DFT results

## perovskite CsCaH3 (Pm-3m)
r²SCAN-L results
directionally averaged hole effective mass (harmonic mean): 0.961 m_0

## Rb2Ag2HfTe4 (C222, orthorhombic)
DFT (r2SCAN) results
ρ_calc: 5.595 g/cm^3
mean nearest-neighbor separation: 3.002 Å
unit-cell parameter a: 6.532 Å
cell length b: 15.00 Å
length of lattice vector c: 6.517 Å
average distance from Ag to its 4 nearest neighbors: 2.826 Å

## Sc3Ti2TaN6 (C2/m, monoclinic), neutral vacancy on the titanium sublattice (V(Ti)), 36-atom supercell, elemental reference states
MACE-MPA-0 (machine-learned potential) results
E_f: 3.53 eV

## Pd5AgSi (P4/mmm, tetragonal)
AM05 results
D(E) averaged from about 0.4 eV below to about 0.4 eV above E_F: 0.577 states/eV per atom

## Cs4SSe (R-3m, rhombohedral), tellurium-for-sulfur substitution (Te(S)), on 1 of 4 sublattice sites
PET-OMat-S (machine-learned potential) results
substitution energy: 0.01 eV

## ZnS (P3m1), Bi substituting for S (site 7 of 8), 1 in 24
DFT (PBEsol) results
remark: doubtful: the moment doesn't fit the electron count, so bands are partly filled on this k-mesh
total magnetization of the cell: 0.750 Bohr magnetons
maximum site-projected spin moment: 0.211 Bohr magnetons

## VZnCd2Ga3 (C2/m)
DFT (PBEsol) results
transverse sound velocity v_t of the polycrystalline aggregate: 2.632 km s⁻¹
Debye temperature derived from elastic moduli: 336.6 K

## Al4B2As3Sb3 (Cm, monoclinic)
DFT (PBEsol) results
B_0: 73 GPa

## Mg2TiSiN4 (Pmn2_1, orthorhombic), oxygen-for-nitrogen substitution (O(N)) (site 1 of 3), on 1 of 16 sublattice sites
DFT (r2SCAN) results
substitution energy: -1.74 eV

## HfZr2Zn3 (P4/mmm), (101) surface, 12.4 Å film
DFT (PBEsol) results
surface energy: 2.07 J m-2

## Pt3In (C2/m, monoclinic), neutral nitrogen at an interstitial site (N(i)), 32 atoms per supercell
r²SCAN+SOC results
D(E) averaged from about 0.4 eV below to about 0.4 eV above E_F: 0.536 states/eV per atom

## MoCo2Ni (I4/mmm), neutral Mo vacancy, 32-atom cell
vdW-DF-cx results
D(E) averaged from about 0.4 eV below to about 0.4 eV above E_F: 1.254 states/eV per atom
near-E_F spin polarization: -22.90 %
total magnetization of the cell: 9.999 Bohr magnetons
maximum site-projected spin moment: 0.912 Bohr magnetons

## YScPd4Sn2 (R-3m, rhombohedral), aluminum-for-tin substitution (Al(Sn)), on 1 of 8 sublattice sites
SCAN+rVV10 results
remark: doubtful: it includes the strain energy of another functional's geometry
substitution energy: -0.51 eV

## MgHf2Zr2N5 (Cm, monoclinic)
DFT (r2SCAN) results
cell volume per atom: 11.5 Å³/atom

## Mo (Pm-3n), (001) surface, 8.1 Å film
DFT (r2SCAN) results
work function φ: 4.21 eV
experimental value: Mo (Im-3m): work function = 4.5 eV (single crystal, (001) face, thermionic emission)

## YPd3Al2 (P6_3/mmc, hexagonal), neutral vacancy on the palladium sublattice (V(Pd)) (4-fold site), 36-atom supercell, elemental reference states
MACE-MPA-0 (machine-learned potential) results
E_f: 1.96 eV

## HfGe4SiN8 (R3m, rhombohedral), phosphorus-for-nitrogen substitution (P(N)) (next to 1 Si), on 1 of 32 sublattice sites
DFT (r2SCAN) results
remark: doubtful
substitution energy: 3.59 eV

## MgNiO3 (Pnma), (100) surface, 7.7 Å film
hybrid DFT (HSE06) results
remark: doubtful: this k-mesh is coarse for a metal
valence band maximum below the vacuum level: 7.28 eV

## Pt3SSe2Te3 (Cm), sheet, 1 layer
rev-vdW-DF2 results
remark: doubtful
electron affinity: 4.80 eV

## Ti2CoGa (P4/mmm, tetragonal), (110) surface plane, film 7.8 angstroms in thickness
AM05 results
remark: doubtful: it includes the strain energy of another functional's geometry
surface energy: 1.95 J m-2

## Ba4Ag2N (P2_1/m, monoclinic), (010) surface plane, film 11.5 angstroms in thickness
optB88-vdW results
remark: doubtful: the cells may differ in a second way, such as a distortion that only some of them made, so their differences needn't come from the stated change
D(E) averaged from about 0.2 eV below to about 0.2 eV above E_F: 0.830 states/eV per atom

## Hf6Zr2Mn (P-62m, hexagonal)
DFT (PBEsol) results
D(E) averaged from about 0.4 eV below to about 0.4 eV above E_F: 1.138 states/eV per atom

## Co8LiZn3Ge4 (I4/mmm, tetragonal)
PET-OMat-S (machine-learned potential) results
transverse sound velocity v_t of the polycrystalline aggregate: 2.775 km s⁻¹
Debye temperature derived from elastic moduli: 405.2 K

## Hg2Be3Se3Te2 (Cm, monoclinic)
M06-2X results
calculated bandgap energy: 3.63 eV